Calculated properties

YHfPdCu intermetallic [F-43m]; HISS; average DOS within approximately ±0.2 eV of the Fermi level 0.465 states/eV per atom; ⟨vF⟩ 5.054 10⁵ m/s
WPdPt [Cmcm]; r2SCAN; length of lattice vector a 2.741 Å; unit-cell parameter b 14.61 Å; lattice constant c 4.489 Å; ρ 17.93 g/cm³; average nearest-neighbor distance 2.735 Å; shortest W–X distance (X in the first shell) 2.740 Å
HfZrO4 [P-4m2]; r2SCAN (remark: without LO-TO splitting); highest Γ-point phonon frequency 667 1/cm
lithium vanadium telluride (LiVTe2) [P6_3/mmc], +2% isotropic strain within the (0001) plane; B1WC; calculated minimum direct band gap 1.082 eV; strain energy per atom 6.017 meV per atom; mean in-plane stress (negative in compression) 2.453 GPa
SnSi3Ge4 [Pm]; PET-OMat-S (machine-learned potential); average volume per atom 24 Å³/atom
Co3Si [P63/mmc]; HISS; average volume per atom 10 Å³/atom
ordered In0.75Al0.25P [Amm2]; r2SCAN; frequency of the lowest Γ-point optical mode (negative values denote imaginary frequencies) 56.78 1/cm; average lattice thermal conductivity at 300 K 31.59 W m⁻¹ K⁻¹; directionally averaged lattice thermal conductivity at 300 K without isotope scattering 31.74 W m⁻¹ K⁻¹
TiWPtAl3 [Amm2], -1% uniaxial strain along [010]; r2SCAN; average volume per atom 15 Å³/atom
magnesium vanadium oxide (MgVO3) [Cmcm], (100)-plane biaxial strain: +1.6%, cell clamped out of plane; HISS; frequency of the lowest Γ-point optical mode (negative values denote imaginary frequencies) 118.2 1/cm
indium niobium oxide (InNbO3) [P4mm]; PBEsol (remark: doubtful: it relaxed to a cell whose proportions differ from the given one's by over 8%); formation enthalpy -2.1 eV/atom
TiWGe [P4/nmm]; HSE06; formation enthalpy 0.0 eV/atom
ZrRuFeSn intermetallic [F-43m]; r2SCAN; formation enthalpy -0.3 eV/atom